Computed values

Q: What does PBE+D3(BJ) give for the neutral gallium vacancy in In₃GaSe₄ (P3m1) (32-atom cell) (remark: doubtful)?
A: The calculated max. energy gap near EF is 0.206 eV.

Task: estimate the DFT (LDA) result for ZrTiP2Cl2 (Pm) (remark: doubtful).
Answer: mh* (harmonic average over directions) 1.242 m0